First-principles data

When Ge_2O≡Ge dangling bond near the Ge(001)/GeO2 interface (0.9 Å into the Ge from interface 1, total charge 0, reaction: Ge-H → H in one of that atom's back bonds) is calculated with HISS + transition-state theory with a kT/h prefactor (remark: one path at one site in one model; the bonds that change differ from those named; not checked against measurements), the common logarithm of the forward rate coefficient in s⁻¹, with zero-point correction, at 125 °C is -6.9, the common logarithm of the forward rate coefficient in s⁻¹, with zero-point correction, at 400 °C is 1.4, the zero-point-corrected log10 of the reverse reaction rate in s⁻¹ at 125 °C is 4.3 and the zero-point-corrected log10 of the reverse reaction rate in s⁻¹ at 400 °C is 8.1.
When an O dangling bond (backed by one Si) near the interface of SiO2 on Si(001) (3.8 Å into the amorphous SiO2 from interface 1, total charge 0, reaction: O-H + H′2 → O-H′ + HH′) is calculated with HISS + transition-state theory with a kT/h prefactor (remark: one path at one site in one model; the reactants have a lower arrangement; the same calculation in HSE06 missed its lab check), the common logarithm of the forward rate coefficient in s⁻¹, with zero-point correction, at 125 °C is -24.5 and the common logarithm of the forward rate coefficient in s⁻¹, with zero-point correction, at 400 °C is -9.0.
When an O vacancy near the interface of amorphous HfO2 on amorphous InGa3Zn2O8 (2.5 Å into the amorphous InGa3Zn2O8 from interface 1, total charge +2, reaction: H in the O vacancy + H on a nearby anion → the vacancy + H2) is calculated with HSE06 + transition-state theory with a kT/h prefactor (remark: one path at one site in one model; not checked against measurements), the common logarithm of the forward rate coefficient in s⁻¹, with zero-point correction, at 125 °C is 6.7 and the common logarithm of the forward rate coefficient in s⁻¹, with zero-point correction, at 400 °C is 9.5.
We ran r2SCAN + transition-state theory with a kT/h prefactor on the •Ga≡N3 defect near the interface of Si3N4 on polar-face GaN (0.6 Å into the GaN from interface 1, the Ga face, (0001), of GaN against Si3N4, total charge 0, reaction: among the atoms of Ga-H + HF, a step that breaks Ga-H, Ga-F, Si-F and N-H and forms Ga-F and H-H) (remark: one path at one site in one model; a more direct path may be much lower; not checked against measurements) and found that its common logarithm of the forward rate coefficient in s⁻¹, with zero-point correction, at 125 °C is -5.1, its common logarithm of the forward rate coefficient in s⁻¹, with zero-point correction, at 400 °C is 2.5, its zero-point-corrected log10 of the reverse reaction rate in s⁻¹ at 125 °C is -0.4 and its zero-point-corrected log10 of the reverse reaction rate in s⁻¹ at 400 °C is 5.2.
We ran HISS + transition-state theory with a kT/h prefactor on a Si dangling bond with mixed back-bonding (two C, one N) near nitrided-SiO2-covered 4H-SiC(11-20) (0.6 Å into the 4H-SiC from interface 1, total charge 0, reaction: Si-H + H2O → Si-OH + H2) (remark: one path at one site in one model; not checked against measurements) and found that its common logarithm of the forward rate coefficient in s⁻¹, with zero-point correction, at 125 °C is -1.3, its common logarithm of the forward rate coefficient in s⁻¹, with zero-point correction, at 400 °C is 4.7, its zero-point-corrected log10 of the reverse reaction rate in s⁻¹ at 125 °C is -7.3 and its zero-point-corrected log10 of the reverse reaction rate in s⁻¹ at 400 °C is 1.2.
We ran r2SCAN + transition-state theory with a kT/h prefactor on a missing O atom near the interface of noncrystalline Al2O3 with the β-Ga2O3(-201) surface (5.0 Å into the amorphous Al2O3 from interface 1, total charge +1, reaction: H in the O vacancy → the vacancy + H on a nearby anion) (remark: one path at one site in one model; the reactants have a lower arrangement; not checked against measurements) and found that its common logarithm of the forward rate coefficient in s⁻¹, with zero-point correction, at 125 °C is -20.6 and its common logarithm of the forward rate coefficient in s⁻¹, with zero-point correction, at 400 °C is -6.7.
We ran r2SCAN + transition-state theory with a kT/h prefactor on host-network oxygen near the interface of a-InGaZnO4 covered by a-SiO2 (model 2) (2.9 Å into the amorphous SiO2 from interface 1, total charge +1, reaction: O-H → H on another O, sought towards the channel's middle) (remark: one path at one site in one model; may include a change elsewhere in the stack; more than one step, with one saddle converged; not checked against measurements) and found that its common logarithm of the forward rate coefficient in s⁻¹, with zero-point correction, at 125 °C is 6.5, its common logarithm of the forward rate coefficient in s⁻¹, with zero-point correction, at 400 °C is 9.3, its zero-point-corrected log10 of the reverse reaction rate in s⁻¹ at 125 °C is -21.5 and its zero-point-corrected log10 of the reverse reaction rate in s⁻¹ at 400 °C is -7.2.
We ran r2SCAN+rVV10 + transition-state theory with a kT/h prefactor on O vacancy near the amorphous Al2O3/amorphous InGa3Zn2O8 interface (2.6 Å into the amorphous InGa3Zn2O8 from interface 1, total charge 0, reaction: the O vacancy + H2 → 2 H on its cations) (remark: one path at one site in one model; not checked against measurements) and found that its common logarithm of the forward rate coefficient in s⁻¹, with zero-point correction, at 125 °C is 0.9, its common logarithm of the forward rate coefficient in s⁻¹, with zero-point correction, at 400 °C is 6.1, its zero-point-corrected log10 of the reverse reaction rate in s⁻¹ at 125 °C is -0.4 and its zero-point-corrected log10 of the reverse reaction rate in s⁻¹ at 400 °C is 5.3.